A surface Ta atom (bonded to 10 Ta, and to 2 Si of the adsorbate; 0.1 Å below the adsorbate-free surface's top heavy atom) beside reacted Si2Cl6 (split into ClSi (on Ta), 5 × Cl (on Ta) and Si (on Ta)) on Ta(110) (clean surface) (surface coverage 0.81 nm⁻²) was studied in r²SCAN on r²SCAN+rVV10 geometries (remark: other products may be lower), where its Ta Bader charge (ground state) equals 0.20 e and its Bader charge of Ta with the core hole (hole charge included) equals -0.68 e.